NaBrF<sub>6</sub> (R-3) | DFT (r2SCAN) | EFG V<sub>zz</sub> (Na) -0.20 ×10²¹ V/m² | EFG asymmetry (Na) 0.00 | magnitude of the Na quadrupole coupling constant 0.504 MHz | max. NQR freq. (Na) 0.252 MHz | EFG V<sub>zz</sub> (Br) -0.24 ×10²¹ V/m² | EFG asymmetry (Br) 0.00
Ti4PtIn (C2/m) | DFT (r2SCAN) | hyperbolic bandwidth 0.00 eV | interband ε<sub>2</sub> averaged over 800–2500 nm 40